Simulation summary

- Mo at the (11-23)[1-100] symmetric tilt grain boundary in hcp Ru, 1.21 solute atoms per nm²: RPBE (remark: the same calculation in r2SCAN missed its lab check) segregation energy from its most stable site in bulk Ru (negative if bound) (most stable site) -0.30 eV